Calculated properties

Compound & Symmetry & Theory & Remark & Energy of mixing from YAg and YZn in the Pm-3m structure [meV/atom] \\
\hline
Y3Zn2Ag & P-3m1, #164 & SCAN & doubtful: it includes the strain energy of another functional's geometry & 0.658 \\